Calculated properties

reconstructed clean monoclinic HfO2(001) after O → 2 Cl replacement at a density of 5.7 per nm², recoil ejection of HfCl2 from the surface, kick along the outward normal to the group HfCl2 as a whole, which has 1 Hf-O and 2 Hf-Cl bonds to the surface and whose Hf lies 1.98 Å below the highest atom, 1.06 nm² cell at 0 K, one trajectory after a recoil of 3.963 eV, the departing fragment being the kicked atoms with any ligands that hung on them, less any that have broken away by r2SCAN molecular dynamics (remark: may be off, as the trajectory didn't conserve energy well) => retarding force on the leaving fragment at 596.02 fs -0.36 eV/Å, retarding force on the leaving fragment at 749.02 fs -0.88 eV/Å, retarding force on the leaving fragment at 887.02 fs 0.89 eV/Å
initially bare wurtzite ZnO(10-10), then modified (O replaced by 2 Cl: 0.7 per nm²), recoil ejection of ZnCl from the surface, kick along the outward normal to the group ZnCl as a whole with ligands that it shared with its neighbours, which has 2 Zn-O, 1 Zn-Cl and 1 Cl-Zn bonds to the surface and whose Zn lies 1.71 Å below the highest atom, 1.34 nm² cell at 0 K, one trajectory after a recoil of 7.225 eV, the departing fragment being the kicked atoms with any ligands that hung on them, less any that have broken away by r2SCAN molecular dynamics (remark: may be off, as the trajectory didn't conserve energy well) => retarding force on the leaving fragment at 15.16 fs 2.96 eV/Å, retarding force on the leaving fragment at 31.61 fs 3.16 eV/Å, retarding force on the leaving fragment at 49.61 fs 2.75 eV/Å, retarding force on the leaving fragment at 70.61 fs 2.44 eV/Å, retarding force on the leaving fragment at 103.6 fs 1.99 eV/Å, retarding force on the leaving fragment at 157.6 fs -2.09 eV/Å